Computed values

Within r2SCAN, a (110)-oriented C15 Fe$_{2}$Gd surface (space group Fd$\bar{3}$m, cubic) (GdFe-terminated, with Fe beneath) is found to have an electron work function of 3.12 eV. Within r²SCAN with HSE06 band edges, In on Cd's site in Mg5CdO6 (space group C2/m) (in the growth that favours it most) (remark: further charges may be stable) is found to have a defect formation energy of the +1 charge state for E$_{F}$ at the valence band edge of -2.50 eV.